(101)-oriented alpha-cristobalite SiO₂ with 4.9 Q3 Si-OH surface sites per nm², band of the wag of NH2 bonded to Hf (one mode per cell) at the reacting site after the step O-HfBr3* + NH3 → O-HfBr2(NH2)* + HBr (earlier: HfBr4 binds at O-H and loses Br as HBr), simulation cell of 1.6 nm² / rev-vdW-DF2 (remark: such values missed their lab check in r2SCAN+rVV10; the product may have lower forms; less sure, as it couples to atoms that were held) / harmonic wavenumber 515 cm-1